Calculated properties

| Formula | Space group | Functional | Result |
|---|---|---|---|
| ScTa4C4 | I4/m | DFT (PBEsol) | crystallographic density Dx 12.25 g cm⁻³; energy above the convex hull of competing phases -22 meV per atom; density of states at the Fermi level 0.18 per eV per atom |
| Cd3Se4 | P-421m | r²SCAN+rVV10 | crystallographic density Dx 5.84 g cm⁻³; cohesive energy Ec 2.67 eV/atom |